crystal, space group, case, method, remark, result
BaLaNi2P2, P-3m1, on the lattice of BaLaNi2As2, SevenNet-l3i5 (machine-learned potential), without LO-TO splitting, maximum zone-center phonon frequency (no LO-TO splitting) 204 cm-1
chalcopyrite MgSnP2, -, -, DFT-r2SCAN, -, ε(0) 10.6
SrMoS4, "I4_1/a, no. 88", -, DFT-PBEsol, -, V/N 25.1 Å³ per atom
Mg3Ir2RhSn3, P-62m, -, DFT-HSE06, -, ΔEf -0.49 eV atom⁻¹
RbK2Cu3AsP, "R3m, no. 160", -, MACE-MPA-0 (machine-learned potential), -, B0 21 GPa
Ba3Be3AsP2H3, "R3, no. 146", -, DFT-r2SCAN, -, ε(0) 14.2
TiRe, Pm-3m, -, r2SCAN+SOC, -, ΔEf -0.42 eV atom⁻¹
InSb3Se2Te4, "R3m, no. 160", -, mBEEF, -, computed minimum direct band gap 0.285 eV
ordered Ge0.5Si0.5O2, "Cmmm, no. 65", -, WC, -, V/N 8.7 Å³ per atom
Nb5Ru, P4/mmm, -, HSE03, -, computed Eg 0.00 eV
YSc5N4, "C2/m, no. 12", -, DFT-r2SCAN, -, Sc–neighbour distance averaged over the 3 closest atoms 2.219 Å; Y–neighbour distance averaged over the 3 closest atoms 2.394 Å
PtCu5, "P4/mmm, no. 123", -, DFT-PBEsol, -, "density of states within about 0.2 eV of the Fermi energy 0.356 states/eV per atom; unscreened plasma energy averaged over polarisation directions 6.976 eV; unscreened plasma energy in the basal plane 7.013 eV; ħω_p,c 6.902 eV; ρ × λ (directional average) 8.472 10⁻¹⁶ Ω m²; resistivity–mean free path product in the basal plane 8.027 10⁻¹⁶ Ω m²"